Simulation summary

## Cl-substituted a-HfO<sub>2</sub> that started with 6.7 OH per nm², with 1.7 Cl per nm² replacing OH, recoil ejection of Hf from the surface, Hf given momentum along the outward surface normal, 6 Hf-O and 1 Hf-Cl bonds to the rest of the surface, Δz = 3.57 Å below the highest atom, 1.19 nm² cell, 0 K
r2SCAN molecular dynamics results
remark: not checked against measurements; may be off, as the trajectory didn't conserve energy well; may be lower, as a weaker kick's trajectory was cut short; it passes close to another atom; a learned potential made the glass
threshold energy for recoil ejection of Hf in the form of HfCl(OH)<sub>3</sub>: 12.3 eV

## TiN(100) with each replaced N exchanged for 2 O, 1.4 per nm², starting from the bare surface, recoil ejection of TiO from the surface, TiO with its shared ligands kicked outward normal to the surface, its Ti bonded to 4 surface N atoms and its O atoms making 4 bonds to surface Ti, Ti 2.24 Å under the uppermost atom, 0.71 nm², 0 K
r2SCAN molecular dynamics results
remark: not checked against measurements; may be off, as the trajectory didn't conserve energy well; the threshold for a recoil of one of its atoms alone could be quite different
min. recoil energy required for ejection: 12.1 eV
threshold recoil energy / frozen-atom removal energy: 0.92

## GaAs(110), with one OH on each top Ga and one H on each top As, recoil ejection of H from the surface, kick along the outward normal to the H atom, which has 1 H-O bond to the surface and is outermost, 1.35 nm² cell at 0 K
r2SCAN molecular dynamics results
remark: not checked against measurements; a weaker kick sends it skimming sideways, and might free it in the end
min. recoil energy required for ejection: 6.03 eV
threshold recoil energy / frozen-atom removal energy: 1.18

## bare tetragonal SrTiO3(001), SrO-ended, recoil ejection of O from the surface, kick along the outward normal to the O atom, which has 1 O-Ti and 4 O-Sr bonds to the surface and is outermost, 1.21 nm² cell at 0 K
r2SCAN molecular dynamics results
remark: not checked against measurements; the fragment may still share charge with the slab where its flight was stopped
min. recoil energy required for ejection: 9.59 eV
threshold recoil energy / frozen-atom removal energy: 1.10

## fluorinated α-Al2O3(0001), with 15.3 bridging F per nm², then modified (O replaced by 2 F: 0.7 per nm²), recoil ejection of F from the surface, F recoil perpendicular to and away from the surface, outermost site, 1 F–Al surface bond, cell area 1.37 nm², 0 K
r2SCAN molecular dynamics results
remark: not checked against measurements
min. recoil energy required for ejection: 8.16 eV
threshold recoil energy / frozen-atom removal energy: 1.16

## GaN(0001), with three Cl for every four top Ga atoms, recoil ejection of Cl from the surface, kick along the outward normal to the Cl atom, which has 1 Cl-Ga bond to the surface and is outermost, 1.05 nm² cell at 0 K
r2SCAN molecular dynamics results
remark: not checked against measurements
min. recoil energy required for ejection: 4.47 eV
threshold recoil energy / frozen-atom removal energy: 1.05

## clean Cu(110) surface after addition of 8.4 Cl/nm², recoil ejection of Cl from the surface, T = 0 K, cell area A = 0.72 nm², outward recoil ⊥ surface, Cl bound to 3 substrate Cu atoms, height −0.41 Å relative to the topmost atom
r2SCAN molecular dynamics results
remark: this method missed its lab check on differences between elements' cohesive energies
min. recoil energy required for ejection: 3.46 eV
threshold recoil energy / frozen-atom removal energy: 1.09